First-principles data

| crystal | symmetry | theory | remark | formation enthalpy [eV/atom] | observed |
|---|---|---|---|---|---|
| niobium bismuth oxide (NbBi2O6) | Pbca, orthorhombic | PBEsol | - | -1.7 | - |
| copper manganese tin oxide (Cu2MnSnO4) | Pmn2_1, orthorhombic | PBE+U | - | -1.3 | - |
| indium gallium aluminum phosphide (InGaAlP3) | Cm, monoclinic | PBE+D3 | - | -0.4 | - |
| ZrV intermetallic | Cmmm, orthorhombic | PBE | not the ground state | 0.3 | - |
| Lu4P2O3 | P-6m2, hexagonal | PBE | - | -2.4 | - |
| hafnium titanium oxide (Hf3TiO8) | Cmmm, orthorhombic | SevenNet-0 (machine-learned potential) | - | -3.3 | - |
| indium aluminum oxide (InAlO3) | R32, rhombohedral | LDA | doubtful: it includes the strain energy of another functional's geometry | -2.5 | - |
| sodium ruthenium iridium oxide (Na4RuIrO6) | C2, monoclinic | r2SCAN+rVV10 | doubtful: it includes the strain energy of another functional's geometry | -1.5 | - |
| TaV2MoCN3 | P3m1, trigonal | PBE | - | -0.7 | - |
| tantalum niobium vanadium carbide (TaNb2VC3) | R3m, rhombohedral | PBE | - | -0.6 | - |
| neodymium rhodium arsenide (NdRh2As2) | P4/nmm, tetragonal | PBE | - | -0.9 | - |
| titanium rhenium sulfide (TiReS4) | P-6m2, hexagonal | LDA | doubtful: it includes the strain energy of another functional's geometry | -0.9 | - |
| zirconium tungsten telluride (ZrWTe4) | P2/m, monoclinic | optB88-vdW | - | -0.3 | - |
| HfSn2S5Se | P3m1, trigonal | optB88-vdW | doubtful: it includes the strain energy of another functional's geometry | -0.9 | - |
| Sc4Al3N7 | C2/m | r2SCAN | - | -1.8 | - |
| SnGe | P3m1 | LDA | doubtful: it includes the strain energy of another functional's geometry | 0.1 | - |
| hafnium vanadium oxide (HfVO4) | P-4m2, tetragonal | r2SCAN | doubtful: it includes the strain energy of another functional's geometry | -3.0 | - |
| NaLaHfZrO6 | F-43m, cubic | PBE | - | -3.1 | - |
| yttrium silver silicide (YAgSi) | P-62m, hexagonal | PBE | - | -0.6 | - |
| lithium bismuth chromium oxide (LiBiCr4O8) | I-4m2, tetragonal | PBEsol | - | -1.9 | - |
| wurtzite boron monophosphide | P6_3mc, hexagonal | rSCAN | doubtful: it includes the strain energy of another functional's geometry | -0.5 | BP (cubic, F-43m): formation enthalpy -29 kcal/mol (295 K, from violet phosphorus) |
| Nb2CSi | R-3m, rhombohedral | PBEsol | - | -0.5 | - |
| zirconium hafnium sulfide (ZrHfS4) | P-6m2, hexagonal | PBE | doubtful: it includes the strain energy of another functional's geometry | -1.4 | - |
| MgHfO3 (magnesium hafnate) | Cmce, orthorhombic | LDA | doubtful: it includes the strain energy of another functional's geometry | -3.5 | - |